First-principles data

Task: estimate the DFT (LDA) result for Li2N2S3O3 [#5].
Answer: average O nearest-neighbor distance 1.263 Å and average S nearest-neighbor distance 1.663 Å

Q: What does DFT-PBEsol give for Li4C2SO5 [#5]?
A: The average O nearest-neighbor distance is 1.290 Å and the average S nearest-neighbor distance is 1.752 Å.